Simulation summary

Crystal & System & Functional & Remark & Shortest V-N distance from the solute [Å] & Shortest V-Cu distance from the solute [Å] & Bader charge of the V solute [e] & Hirshfeld magnetic moment of the V solute [μB] & Voronoi volume of the V solute [Å³] \\
\hline
V at the Cu/TaN coincidence phase boundary, (111) plane of Cu against the N-terminated (0001) plane of WC-type TaN & most stable site, one solute atom per 0.66 nm², matched at 4:3 surface cells, rotated by 30°, TaN strained by -0.6% and -0.6% & DFT-r2SCAN & an idealized interface, with no sites tried inside the TaN; the two sides sheared, so it depends on the coverage & 1.85 & 2.53 & 1.52 & 0.00 & 10.5 \\